Calculated properties

Within DFT (r2SCAN), tetragonal yttrium zirconium nitride YZr4N5 in No. 87 is found to have a net magnetization of 0.00 μB/atom. Within HSEsol, cubic SrGe26Te27 in No. 225 is found to have a ρ of 6.40 g/cm^3 and an E_hull (compound itself excluded from the hull) of 46 meV/atom. rhombohedral intermetallic Fe8Al3 in No. 166 was studied in DFT (r2SCAN), where its max. atomic moment equals 2.70 Bohr magnetons, its saturation magnetization equals 1.72 T, its absolute DOS spin polarization at E_F equals 69 % and its energy by which FM order is favored over the best competing order equals 19 meV per magnetic atom. Within DFT (r2SCAN), the (001) surface of TlLa4Te3 in I4/mmm is found to have an adsorption energy of the undissociated H2 molecule with the r²SCAN meta-GGA of -0.17 eV.